DFT results

| Formula | Case | Theory | Remark | Quadrupole coupling C_Q of ¹⁷O [MHz] |
|---|---|---|---|---|
| low-density non-crystalline InGaZnO4 (mass density 5.53 g/cm³) | O atom (bonded to 2 In and 1 Ga; 3.26 Å from the defect) at an O vacancy (charge +2; the missing O was bonded to 2 In, 1 Ga and 1 Zn; nearest metals Ga at 2.0 Å, Zn at 2.0 Å, In at 2.2 Å, In at 2.7 Å and In at 2.8 Å) | LAK on r2SCAN geometries | such values missed their lab check; a learned potential made the glass | 4.48 |